Computed values

wurtzite AlN [P63mc], B on Al's site next to Mg on Al's site, charge +1, spin 1, about Cs symmetry, nucleus: Al with 4 N at 1.87 to 1.91 Å, 5.88 Å from the atom with the most spin, mean of 2 alike
functional: r2SCAN on HSE06 geometries
remark: the isotropic part lacks core polarization
isotropic ²⁷Al HFCC: -11.4 MHz
²⁷Al dipolar hyperfine coupling b (A∥ = a_iso + 2b): 0.33 MHz